[r2SCAN] C replacing O, plus added F, near the interface of an amorphous HfO2 layer on amorphous In2O3, 6.4 Å into the amorphous In2O3 from interface 1 (remark: one site in one model; one charge is only metastable; includes a wider rearrangement of the stack; an unsure charge correction; its depth differs with its charge; the same calculation in HSE06 missed its lab check): (+5/+3) charge transition level above the VBM of amorphous In2O3 = 3.28 eV